First-principles data

compound; system; functional; remark; result
hydroxylated α-cristobalite SiO2(101) with 4.9 single silanols per nm²; etch step (*O)3SiH + H2O(g) → (*O)2SiH(OH) + *OH (H2O breaking the Si-O back bond), 1.63 nm² supercell; ωB97M-V//r2SCAN+rVV10; not checked against measurements; "binding energy of the reactant on the surface before reaction (negative if bound) -0.62 eV; energy of reaction, separated reactants to product 0.42 eV; ΔE_rxn (separated reactants → product, most favourable site found) -0.14 eV"
H-terminated Si(111) with one H per top-layer Si atom; etch step (*Si)3SiH + HBr(g) → (*Si)2SiHBr + *SiH (HBr breaking the Si-Si back bond), 1.15 nm² supercell; ωB97M-V//r2SCAN+rVV10; not checked against measurements; "binding energy of the reactant on the surface before reaction (negative if bound) -0.13 eV; energy of reaction, separated reactants to product -0.12 eV"